Computed values

compound  case  functional  remark  result
near-interfacial V_O in an amorphous SiO$_2$/InGaZnO$_4$ bilayer, both layers amorphous  0.8 Å into the amorphous InGaZnO4 from interface 1, total charge 0, reaction: among the atoms of the O vacancy + H2, a step that breaks Ga-H, In-O, In-O, In-Si and O-H and forms Ga-H, In-O, In-O and Si-H  r2SCAN  one path at one site in one model; a more direct path may be much lower; not checked against measurements  apparent reaction barrier measured from the isolated neutral site and gaseous H$_2$ 0.90 eV
an O vacancy near the interface of amorphous Al2O3 on amorphous InGa3Zn2O8  0.8 Å into the amorphous InGa3Zn2O8 from interface 2, total charge 0, reaction: the O vacancy + H2 → 2 H on its cations  HSE06  one path at one site in one model; not checked against measurements  apparent reaction barrier measured from the isolated neutral site and gaseous H$_2$ 1.01 eV; E$_{FS}$ − E(site⁰) − E(H$_2$, gas) -0.43 eV
regular Si-N bond near the interface of nitrided SiO2 on the polar faces of 4H-SiC  0.3 Å into the amorphous SiO2 from interface 1, the Si face, (0001), of 4H-SiC against nitrided SiO2, total charge 0, reaction: Si-N + H2 → Si-H + H-N  r2SCAN+rVV10  one path at one site in one model; more than one step, with one saddle converged; not checked against measurements  apparent reaction barrier measured from the isolated neutral site and gaseous H$_2$ 2.37 eV
V_O near the Al$_2$O$_3$/GaN(0001) interface  2.7 Å into the amorphous Al2O3 from interface 1, the Ga face, (0001), of GaN against Al2O3, total charge 0, reaction: the O vacancy + H2 → 2 H on its cations  r2SCAN  one path at one site in one model; not checked against measurements  apparent reaction barrier measured from the isolated neutral site and gaseous H$_2$ 0.96 eV; E$_{FS}$ − E(site⁰) − E(H$_2$, gas) -0.79 eV